At the r2SCAN+rVV10 level, a free-standing ZrO2 slab (parent phase: tetragonal P42/nmc, orientation: (101), cation layers: 5) (hkl in the 3.6 × 3.6 × 5.2 Å cell setting, O → 2 F substitution at a coverage of 4 per 45 Å² on each surface) (remark: the same calculation in HSE06 missed its lab check; it may have no barrier to the lower form; only metastable; the k-mesh can miss a band edge) shows a depth of the bulk valence band maximum below the average of the two surface vacuum levels of 8.20 eV.
At the r2SCAN+rVV10 level, a freestanding Hf0.5Zr0.5O2 membrane with (001) faces and 4 cation layers, derived from the monoclinic P21/c polymorph (Hf and Zr on alternate atomic planes, top and bottom surfaces each with 2 × (2 F in place of one O) per 27 Å² cell) (remark: the same calculation in HSE06 missed its lab check; the k-mesh can miss a band edge) shows an E_vac − E_VBM(bulk) on the side with the higher vacuum level of 9.48 eV and a depth of the bulk valence band maximum below the lower of the two surface vacuum levels of 9.43 eV.
According to r2SCAN+rVV10, a free-standing (010) film of 6 cation layers cut from monoclinic (P21/c) HfO2 (at +3% biaxial strain, bare) (remark: the same calculation in HSE06 missed its lab check; the k-mesh can miss a band edge) has a depth of the bulk valence band maximum below the average of the two surface vacuum levels of 8.25 eV.